First-principles data

cleavage of hydrogen from surface-bound CH3OH, with CH3O and H both staying adsorbed, on Al3Ta(110) terminated by aluminum / harmonic transition-state theory on RPBE//rev-vdW-DF2 / log10 of the forward rate constant in s⁻¹ (200 °C) 8.3 / log10 of the forward rate constant in s⁻¹ (300 °C) 9.1 / log10 of the forward rate constant in s⁻¹ (400 °C) 9.7 / log10 of the backward rate constant in s⁻¹ (300 °C, per site at unit coverages) 2.5 / log10 of the reaction probability per collision from the gas (300 °C) -4.9
H-terminated Si(100)-(2×1), one H per dimer atom, etch step (*Si)2(*SiH)SiH + H2O(g) + H2O(g) → (*Si)(*SiH)SiH(OH) + *SiH + H2O(g) (H2O breaking the Si-Si back bond, with a second H2O as the proton's relay), 1.18 nm² supercell / r2SCAN+rVV10 / lower bound on the transition state's imaginary frequency 648 cm-1
gas-phase conversion of CuCl to Cu(HCOO) via protonolysis by HCOOH with release of HCl / collision-limit rate theory on r2SCAN-D4//ωB97X-D3(BJ) (remark: the same calculation in ωB97M-V missed its lab check on rates; no saddle was found, and the real rate may be far lower; the pair may be trapped as a complex) / log10 of an upper bound on the rate constant in cm³ molecule⁻¹ s⁻¹ (100 °C, high-pressure limit) -15.9 / log10 of an upper bound on the rate constant in cm³ molecule⁻¹ s⁻¹ (200 °C, high-pressure limit) -14.5 / log10 of an upper bound on the rate constant in cm³ molecule⁻¹ s⁻¹ (300 °C, high-pressure limit) -13.7 / log10 of an upper bound on the rate constant in cm³ molecule⁻¹ s⁻¹ (400 °C, high-pressure limit) -13.0
cleavage of the Si–O bond in Si(CH3)(OH)2-OSiH3, a molecular model of low-k organosilicate glass, by aqueous HF, associative pathway, 3 additional explicit waters, etchant concentration 1 mol/L / PBE0-D3(BJ)/SMD//B3LYP-D4 (remark: this method missed its lab check) / Gibbs energy barrier at 25 °C (largest rise from the reactants or any minimum reached first) 73.4 kJ/mol / log10 of the Eyring rate per bond in s⁻¹ (25 °C, 1 mol/L of etchant) -0.1
wurtzite AlN (P63mc), interstitial N, charge 0, spin 1/2, about Cs symmetry, nucleus: N with 4 Al at 1.86 to 1.91 Å, 2.8 Å from the atom with the most spin, mean of 2 alike / DD-PBE0 on HSE06 geometries / isotropic ¹⁴N hyperfine coupling a 2.92 MHz / axial ¹⁴N hyperfine coupling b (A∥ = a + 2b) 0.95 MHz / quadrupole coupling eQVzz/h of ¹⁴N -0.51 MHz / net spin on the atom (in its Voronoi cell) 0.015 electrons
a-InGaZnO4 (cooling rate 270 K/ps), O atom (bonded to 2 Ga and 1 Zn; 2.82 Å from the defect) at interstitial H (charge -1; as H on metal; nearest metals Ga at 1.7 Å, In at 2.0 Å, In at 2.7 Å, Ga at 3.1 Å and Ga at 3.1 Å) / LAK on r2SCAN geometries (remark: such values missed their lab check; a learned potential made the glass; usually not the lowest form at this charge; the sign means little, as η is near 1) / quadrupole coupling C_Q of ¹⁷O -3.99 MHz
gas-phase reaction MoOCl4 + C6H5OH → Mo(OC6H5)(OH)Cl4, second reactant: a molecular model of a phenolic hydroxyl; surface modeled: an oxidised carbon mask, or a resist / ωB97X-D3(BJ) / reaction entropy at 298 K and 1 bar -170.5 J/(mol K) / zero-point contribution to the reaction enthalpy 2.2 kJ/mol
the reaction CNH2* → NH2* + C* on Al-terminated θ-CuAl2(001) / harmonic transition-state theory on optB88-vdW//rev-vdW-DF2 (remark: the same calculation in rev-vdW-DF2 missed its lab check on barriers) / log10 of the forward rate constant in s⁻¹ (200 °C) 6.5 / log10 of the forward rate constant in s⁻¹ (300 °C) 7.7 / log10 of the forward rate constant in s⁻¹ (400 °C) 8.6 / log10 of the backward rate constant in s⁻¹ (300 °C, per site at unit coverages) -2.2
the gas-phase dissociation IrOF3⁺ → IrOF2⁺ + F / ωB97M-V//ωB97X-D3(BJ) (remark: not checked against measurements) / dissociation energy at 0 K 1.91 eV
amorphous-phase In2O3, In atom (bonded to 7 O at 2.18 to 2.42 Å), defect-free, melt-quenched sample 1 / r2SCAN (remark: such values missed their lab check, which had only other elements; a learned potential made the glass) / quadrupole coupling C_Q of ¹¹⁵In -144 MHz / field-gradient asymmetry η 0.49
bare RuAl(110) surface, N atom (bonded to 3 F, and to Ru of the surface) of intact adsorbed NF3, adsorbed at an areal density of 1.00/nm² / r2SCAN ΔSCF on r2SCAN+rVV10 geometries (remark: not checked against measurements; at best metastable, as a reacted form is lower) / core-level N 1s binding-energy shift (relative to N bonded to 3 F in gaseous NF3, after adding the adsorbate-free surface's work function) -5.39 eV / initial-state part of the N 1s shift (relative to N bonded to 3 F in gaseous NF3, after adding the adsorbate-free surface's work function) 0.39 eV / final-state (screening) part of the N 1s shift (relative to N bonded to 3 F in gaseous NF3, after adding the adsorbate-free surface's work function) -5.78 eV
gas-phase reaction Hf(OMe)4(NHMe2) → Hf(OMe)4 + HNMe2 / a collision-limit estimate on CCSD(T)//PBE0-D3(BJ) (remark: not checked against measurements) / log10 of an upper bound on the high-pressure rate constant in s⁻¹ (200 °C) 9.5 / log10 of an upper bound on the high-pressure rate constant in s⁻¹ (300 °C) 10.9 / log10 of an upper bound on the high-pressure rate constant in s⁻¹ (400 °C) 11.9
amorphous SiOCN network in which 11% of the atoms are hydrogen (simulation cell Si40O40N18C10H14), reaction Si-O + H2O → Si-OH + H-O of one molecule with one Si-O bond, at one 1.67 Å bond selected for a low product energy, attacked Si coordinated by 3 O and 1 C, leaving O by 2 Si, Si–O–Si angle 172° / transition-state theory on r2SCAN+rVV10 (remark: not checked against measurements; the glass is a bond-switching model; may be several orders of magnitude too high; no tunnelling or back reaction) / log10 of the rate constant in s⁻¹ (once the molecule is beside the bond, 25 °C) -14.7 / log10 of the rate per bond in s⁻¹ (in equilibrium with the gas at 1 bar, 25 °C) -14.7
Mo(110) (clean surface), reaction Mo(CO)6 → Mo(CO)5* + CO* at a full inhibitor layer of 1,3-dimethylimidazol-2-ylidene (bound by IMe → C5H7N2* + ½ H2; 2.6 per nm²), surface cell area 1.54 nm², p = 10 Pa / transition-state theory on optB88-vdW//r2SCAN+rVV10 (remark: not checked against measurements; an unconfirmed saddle; the inhibitors move aside, over an unknown barrier; with estimated vibrations) / Arrhenius activation energy of the reaction from the adsorbed state (250 °C) 1.42 eV / log10 of the rate constant of the reaction from the adsorbed state in s⁻¹ (250 °C) -4.7 / log10 of the reverse rate constant in s⁻¹ (250 °C) -9.1 / log10 of the reaction probability per collision (250 °C) -15.7
La in place of Hf at the 180° domain wall on (100) in polar orthorhombic (Pca21) Hf0.5Zr0.5O2, with the tetragonal pattern kept and the polar layers in register, cations ordered in planes that alternate along c, charge -1, defect at (0, 0, 0) of the non-polar parent's cell, one defect per 51 Å² of wall, wall moving with oxygen staying in its cation tetrahedron / PBEsol on r2SCAN+rVV10 geometries (remark: not checked against measurements; the fixed cell favours places midway through a step; depends on the cell's width; no true barrier, as the top lies below an end in this method; uncorrected for its images' field, which can attract the wall) / barrier for the wall to step through the defect (easier direction) -0.004 eV / barrier for the wall to step through the defect (harder direction) 0.000 eV
non-crystalline In–Ga–Zn oxide with [In]:[Ga]:[Zn] = 2:1:2, O atom (bonded to 4 In at 2.14 to 2.28 Å), defect-free, melt-quenched sample 4 / HSE06 on r2SCAN geometries (remark: such values missed their lab check; a learned potential made the glass) / quadrupole coupling C_Q of ¹⁷O -2.11 MHz
slab model of the tetragonal ZrO2 (110) surface (P42/nmc, free-standing, 6 cation layers), reference cell for hkl: 3.6 × 3.6 × 5.2 Å, adsorbate loading per face: 4 H2O per 26 Å² / r2SCAN+rVV10 (remark: not checked against measurements) / surface stress along the cell's 5.08 Å edge (positive if tensile) -0.54 N/m / surface stress perpendicular to the cell's 5.08 Å edge (positive if tensile) 0.52 N/m / magnitude of the shear surface stress along the cell's 5.08 Å edge 0.01 N/m
unsupported 5-cation-layer (111) slab cleaved from ferroelectric o-Hf0.5Zr0.5O2 (Pca21), 1×2 slab, polar along c, layer-by-layer Hf/Zr ordering, each 91 Å² cell carrying 3 added OH⁻ on its positive face and as many H⁺ on its negative face / PBEsol on r2SCAN+rVV10 geometries (remark: not checked against measurements) / energy of the crystal that it was cut from relative to the bulk monoclinic (P21/c) phase 55.2 meV per cation
fluorinated α-Al2O3(0001) with 10.2 F/nm², ligand transfer F* + AlCl(CH3)2 → Cl* + AlF(CH3)2, which hands Cl to a top Al atom (originally bonded to 2 O and 2 F), 1.37 nm² supercell / rev-vdW-DF2//r2SCAN+rVV10 (remark: r2SCAN+rVV10 missed its lab check on barriers; a higher saddle may lie on the way; a lower path may exist; the starting site has a lower form) / activation barrier (from the adsorbed state) 0.14 eV / transition-state energy (relative to the separated reactants) -1.41 eV / reverse barrier (from the adsorbed products) 0.30 eV / overall barrier (largest rise from any state to a later one, desorption included) 1.68 eV
Si2H6 on a Ge(100)-(2×1) slab whose dimer atoms each carry one Cl, coverage 0.78 per nm², reacted: split into SiH3Cl (with Cl from the surface, unbound) and SiH3 (on Ge), 1 Si-Si bond opened / HSE06-D3//r2SCAN+rVV10 (remark: not checked against measurements; other products may be lower) / reactive adsorption energy from the gas (negative if exothermic) -1.10 eV
LiF(100) surface, reaction Li* + F* + NH3(g) → Li vacancy + LiF(NH3)(g) at a top Li atom (originally bonded to 5 F), 1.18 nm² supercell / RPBE//r2SCAN+rVV10 (remark: not checked against measurements) / overall reaction energy per atom removed 2.41 eV
rutile TiO2, substitutional aluminum impurity at the titanium site paired with an oxygen-site vacancy, charge 0, spin 1/2, about C1 symmetry, nucleus: Ti with 6 O at 1.91 to 2.01 Å, 3.54 Å from the atom with the most spin / r2SCAN on HSE06 geometries (remark: hardly checked against measurements for such a metal; the orbital term is left out, and may be large; in a test radical the isotropic part was over 25% off the all-electron value) / axial ⁴⁷Ti hyperfine coupling b (A∥ = a + 2b) -0.61 MHz
pristine CoSi2(111) terminated by a complete Si–Co–Si triple layer, Co atom (in C4CoO4; bonded to 4 C, and to Si of the surface; Co-C 1.76 to 1.83 Å, Co-surface Si 2.46 Å) of reacted Co2(CO)8 (split into 2 × C4CoO4 (on Co and Si)), adsorbed at an areal density of 0.91/nm² / r2SCAN ΔSCF on r2SCAN+rVV10 geometries (remark: its lab check passed, but had no case like this; its calibration, in a metal, may not carry over; other products may be lower; less sure for a transition metal in a compound) / core-level Co 2p3/2 binding energy (from the Fermi level, calibrated to one measured line) 780.23 eV
the gas-phase dissociative electron attachment e⁻ + GaMe2(OH2) → GaMe2⁻ + H2O / r2SCAN-D4//ωB97X-D3(BJ) (remark: not checked against measurements) / thermochemical threshold energy at 0 K -0.55 eV